With r2SCAN+rVV10, we obtain for the reaction Si-C + H2 → Si-H + H-C of one molecule with one Si-C bond in non-crystalline SiBCN with 8 atom % H (represented by Si$_{28}$B$_{24}$N$_{54}$C$_{8}$H$_{10}$) (at a typical Si–C linkage of 1.9 Å, target Si bonded to 3 N and 1 C, leaving C to 2 B and 2 Si, with Si–C–X angles of 99°, 107° and 119°) (remark: not checked against measurements; the glass is a bond-switching model; this glass's gap and easiest reactions may be those of defects) an initial-state energy (molecule next to the bond) referenced to the free gas and the bare glass of -0.19 eV. Calculations on the reaction Si-Si + H2 → Si-H + H-Si of one molecule with one Si-Si bond in a-Si:H with C_H = 10 at.% (simulation cell: H$_{12}$Si$_{108}$) (at one representative 2.33 Å bond, attacked Si coordinated to 4 Si, leaving Si coordinated to 4 Si at 89°, 111° and 134° to that bond) with rev-vdW-DF2 on r2SCAN+rVV10 geometries (remark: not checked against measurements; a learned potential made the glass; some cells of the glass have a lower form) yield an initial-state energy (molecule next to the bond) referenced to the free gas and the bare glass of -0.16 eV. With rev-vdW-DF2 on r2SCAN+rVV10 geometries, we obtain for the reaction Si-CH3 + H2 → Si-H + CH4 of one molecule with one Si-CH3 bond in p-OSG (SiCOH) with 2 CH3 per 3 Si (cell composition Si$_{27}$C$_{18}$O$_{45}$H$_{54}$) (attack on Si bonded to 3 O and 1 C, cleaving one 1.84 Å bond to C that carries 3 H and 1 Si, at 110°, 111° and 111° to that bond, site chosen for low TS energy) (remark: not checked against measurements; the glass is a bond-switching model) an initial-state energy (molecule next to the bond) referenced to the free gas and the bare glass of -0.08 eV. Calculations on the reaction Si-O + H2O → Si-OH + H-O of one molecule with one Si-O bond in amorphous phase of MgSiO$_{3}$ (one scissile bond (1.55 Å, chosen for a low TS), attacked Si center bound to 4 O, leaving-group O to 1 Si and 1 Mg at 151° to the scissile bond) with r2SCAN on r2SCAN+rVV10 geometries (remark: not checked against measurements; a learned potential made the glass; other bonds change too; the search is unsure in glasses with a metal) yield an initial-state energy (molecule next to the bond) referenced to the free gas and the bare glass of -0.35 eV. With PBE0-D3(BJ) on r2SCAN+rVV10 geometries, we obtain for the reaction Si-O + NH3 → Si-NH2 + H-O of one molecule with one Si-O bond in organosilicate glass (SiCOH) with CH2 as a quarter of its bridges (modelled as Si32C16O48H32) (at one 1.62 Å bond picked as typical, with the attacked Si bonded to 4 O, and the leaving O to 2 Si at an angle of 144° to the bond) (remark: not checked against measurements; the glass is a bond-switching model) an initial-state energy (molecule next to the bond) referenced to the free gas and the bare glass of -0.10 eV. Calculations on the reaction Hf-N + H2O → Hf-OH + H-N of one molecule with one Hf-N bond in amorphous phase of Hf$_{2}$Si$_{2}$O$_{5}$N$_{2}$ (single site chosen for low TS energy, bond length: 2.01 Å, attacked Hf coordination: 3 O + 2 N, leaving N coordination: 4 Hf, angles to the bond at that N: 96°, 103°, 151°) with rev-vdW-DF2 on r2SCAN+rVV10 geometries (remark: not checked against measurements; a learned potential made the glass; other bonds change too; the search is unsure in glasses with a metal) yield an initial-state energy (molecule next to the bond) referenced to the free gas and the bare glass of -0.68 eV. Calculations on the reaction La-O + H2O → La-OH + H-O of one molecule with one La-O bond in amorphous LaAlO3 (at one 2.5 Å bond picked for a low transition state, with the attacked La bonded to 6 O, and the leaving O to 1 Al and 3 La at angles of 91°, 111° and 141° to the bond) with PBE0-D3(BJ) on r2SCAN+rVV10 geometries (remark: not checked against measurements; a learned potential made the glass; other bonds change too; the search is unsure in glasses with a metal) yield an initial-state energy (molecule next to the bond) referenced to the free gas and the bare glass of -0.92 eV. With PBE0-D3(BJ) on r2SCAN+rVV10 geometries, we obtain for the reaction Hf-O + H2O → Hf-OH + H-O of one molecule with one Hf-O bond in amorphous phase of HfO$_{2}$ (local geometry of one site picked for low-energy transition and final states: 1.92 Å bond from the attacked Hf (7 O ligands) to the leaving O (bound to 2 Hf, 113° apart)) (remark: not checked against measurements; a learned potential made the glass; other bonds change too; the search is unsure in glasses with a metal) an initial-state energy (molecule next to the bond) referenced to the free gas and the bare glass of -1.20 eV. Calculations on the reaction Si-O + H2 → Si-H + H-O of one molecule with one Si-O bond in SiO$_{2}$ (amorphous, Si:OH = 6:1, model formula Si$_{36}$O$_{75}$H$_{6}$) (site selected for a low-lying product state, Si–O distance 1.63 Å, first shell of 4 O for the attacked Si and 2 Si for the leaving O, Si–O–Si = 125°) with r2SCAN on r2SCAN+rVV10 geometries (remark: not checked against measurements; the glass is a bond-switching model) yield an initial-state energy (molecule next to the bond) referenced to the free gas and the bare glass of 0.29 eV. With PBE0-D3(BJ) on r2SCAN+rVV10 geometries, we obtain for the reaction Si-H + HCl → Si-Cl + H2 of one molecule with one Si-H bond in hydrogenated amorphous silicon carbonitride (SiCN:H) with 39% H (modelled as Si36N22C28H54) (at one 1.49 Å bond picked for a low transition state, with the attacked Si bonded to 1 H, 1 N and 2 C, and the leaving H to 1 Si) (remark: not checked against measurements; the glass is a bond-switching model) an initial-state energy (molecule next to the bond) referenced to the free gas and the bare glass of -0.39 eV. With r2SCAN on r2SCAN+rVV10 geometries, we obtain for the reaction Si-F + NH3 → Si-NH2 + HF of one molecule with one Si-F bond in fluorosilicate glass (SiOF) with 7% F (modelled as Si36F8O68) (at one 1.58 Å bond picked for a low transition state, with the attacked Si bonded to F at 1.58, O at 1.60, O at 1.61 and O at 1.62 Å, and the leaving F to Si at 1.58 Å, the 2nd of 2 such) (remark: not checked against measurements; the glass is a bond-switching model) an initial-state energy (molecule next to the bond) referenced to the free gas and the bare glass of -0.31 eV. With r2SCAN+rVV10, we obtain for the reaction Si-H + H2S → Si-SH + H2 of one molecule with one Si-H bond in hydrogenated amorphous silicon nitride (SiN:H) with 20% H (modelled as Si44N62H26) (at one 1.47 Å bond picked as typical, with the attacked Si bonded to 1 H and 3 N, and the leaving H to 1 Si) (remark: not checked against measurements; the glass is a bond-switching model) an initial-state energy (molecule next to the bond) referenced to the free gas and the bare glass of 0.33 eV.